Relaxed structures from a DFT study of Al at the coincidence interface of Mo(110) with two sheets of graphene

They can include metastable forms and reference structures, such as a clean host or a free molecule. Learned potentials proposed many of the starting structures, and made any amorphous part.

A slab (C88Mo96), relaxed in r2SCAN+rVV10 with the first 60 atoms held:
184
Lattice="1.8149 10.2666 0 -9.9819 5.1333 0 0 0 30.06" pbc="T T F"
C -5.473 10.73 9.573
C -4.086 11.024 9.614
C -4.894 8.398 9.722
C -5.863 9.403 9.737
C -6.438 11.729 9.739
C -3.52 8.694 9.757
C -3.122 10.023 9.778
C -3.699 12.345 9.825
C -6.036 13.057 9.795
C -4.665 13.352 9.801
C -5.284 7.086 10
C -2.564 7.698 10.038
C -6.088 4.4 10.061
C -4.325 6.07 10.112
C -2.96 6.374 10.145
C -7.204 9.109 10.107
C -1.772 10.313 10.148
C -7.791 11.437 10.077
C -6.99 14.052 10.092
C -4.173 2.376 10.19
C -4.732 4.732 10.185
C -8.411 5.111 10.191
C -7.046 5.419 10.156
C -6.639 6.76 10.165
C 1.209 7.289 10.248
C -1.184 7.99 10.241
C -8.188 10.099 10.226
C -3.769 3.719 10.337
C -2.386 4.034 10.342
C 0.403 4.657 10.347
C -1.989 5.363 10.343
C -0.193 6.996 10.321
C -8.987 7.451 10.337
C -7.604 7.77 10.289
C -0.783 9.33 10.274
C -1.373 11.651 10.318
C -8.371 13.76 10.276
C -1.795 1.696 10.385
C 0.005 3.324 10.447
C -0.593 5.658 10.414
C -9.383 6.122 10.379
C 0.618 9.624 10.358
C -0.797 0.695 10.466
C -1.396 3.029 10.454
Mo -7.962 4.524 12.526
Mo -5.227 4.489 12.514
Mo -3.43 7.044 12.519
Mo -6.158 7.075 12.505
Mo -7.042 9.609 12.515
Mo -7.939 12.18 12.54
Mo -2.529 12.222 12.537
Mo -1.604 1.899 12.626
Mo -2.489 4.467 12.597
Mo 0.206 4.518 12.61
Mo -8.897 7.095 12.6
Mo -0.707 7.073 12.592
Mo -4.327 9.641 12.594
Mo -1.64 9.649 12.56
Mo 1.114 9.608 12.603
Mo -5.235 12.199 12.588
C -4.424 9.847 6.481
C -3.049 10.156 6.544
C -6.779 10.547 6.545
C -5.404 10.855 6.475
C -5.001 12.185 6.545
C -4.827 8.519 6.568
C -2.071 9.149 6.612
C -7.757 11.554 6.607
C -3.628 12.489 6.649
C -7.354 12.884 6.636
C -5.98 13.19 6.635
C 0.855 6.114 6.718
C -0.124 7.12 6.72
C -3.848 7.514 6.663
C -2.474 7.82 6.654
C -6.199 8.215 6.672
C 0.278 8.45 6.718
C -7.179 9.221 6.666
C -0.701 9.456 6.718
C -2.648 11.484 6.651
C -8.331 13.888 6.743
C -5.045 3.546 6.798
C -7.395 4.247 6.775
C -6.023 4.554 6.817
C 0.455 4.789 6.841
C -5.621 5.883 6.831
C -4.248 6.191 6.803
C -1.497 6.815 6.755
C -6.598 6.891 6.814
C -8.546 8.917 6.835
C -0.301 10.782 6.838
C -1.282 11.787 6.828
C -0.743 0.819 6.938
C -2.696 2.847 6.947
C -3.675 3.854 6.909
C -0.918 4.485 6.944
C -3.272 5.185 6.894
C -8.371 5.252 6.874
C -1.898 5.49 6.88
C -7.969 6.583 6.906
C -8.947 7.59 6.946
C -7.93 15.213 6.865
C -0.34 2.148 7.002
C -1.321 3.155 7.005
Mo -6.164 3.215 14.708
Mo -3.447 3.212 14.74
Mo -7.05 5.778 14.701
Mo -4.333 5.789 14.698
Mo -2.513 8.336 14.733
Mo 0.204 8.344 14.741
Mo -7.935 8.355 14.732
Mo -5.224 8.352 14.702
Mo -8.848 10.924 14.735
Mo -6.143 10.929 14.715
Mo -3.435 10.903 14.725
Mo -0.723 10.903 14.748
Mo -7.059 13.487 14.734
Mo -0.7 3.216 14.78
Mo -9.772 5.779 14.768
Mo -1.61 5.782 14.761
Mo -1.616 1.932 16.973
Mo -7.956 4.494 16.957
Mo -5.245 4.502 16.956
Mo -2.527 4.503 16.963
Mo 0.213 4.498 16.97
Mo -8.859 7.061 16.963
Mo -6.141 7.063 16.954
Mo -3.431 7.068 16.956
Mo -0.698 7.061 16.969
Mo -7.048 9.631 16.96
Mo -4.335 9.632 16.953
Mo -1.615 9.628 16.967
Mo 1.109 9.633 16.971
Mo -7.958 12.2 16.965
Mo -5.238 12.197 16.955
Mo -2.525 12.2 16.964
Mo -6.149 3.217 19.193
Mo -3.429 3.216 19.194
Mo -0.702 3.215 19.19
Mo -9.775 5.781 19.191
Mo -7.053 5.782 19.192
Mo -4.333 5.781 19.192
Mo -1.611 5.781 19.191
Mo -7.957 8.348 19.193
Mo -5.238 8.346 19.191
Mo -2.52 8.348 19.19
Mo 0.205 8.348 19.197
Mo -8.866 10.914 19.197
Mo -6.144 10.914 19.191
Mo -3.428 10.915 19.192
Mo -0.706 10.915 19.198
Mo -7.053 13.48 19.19
Mo -1.61 1.931 21.426
Mo -7.962 4.5 21.427
Mo -5.241 4.498 21.426
Mo -2.518 4.497 21.427
Mo 0.205 4.498 21.426
Mo -8.869 7.066 21.427
Mo -6.146 7.064 21.426
Mo -3.425 7.063 21.426
Mo -0.703 7.066 21.428
Mo -7.053 9.629 21.426
Mo -4.332 9.631 21.425
Mo -1.611 9.632 21.428
Mo 1.113 9.63 21.428
Mo -7.961 12.197 21.428
Mo -5.241 12.199 21.426
Mo -2.519 12.2 21.427
Mo -6.149 3.215 23.557
Mo -3.425 3.216 23.555
Mo -0.703 3.214 23.555
Mo -9.778 5.781 23.555
Mo -7.055 5.78 23.556
Mo -4.331 5.783 23.556
Mo -1.61 5.781 23.555
Mo -7.962 8.346 23.554
Mo -5.239 8.348 23.556
Mo -2.519 8.349 23.556
Mo 0.205 8.348 23.555
Mo -8.869 10.913 23.554
Mo -6.146 10.914 23.555
Mo -3.427 10.915 23.555
Mo -0.704 10.916 23.554
Mo -7.053 13.48 23.556
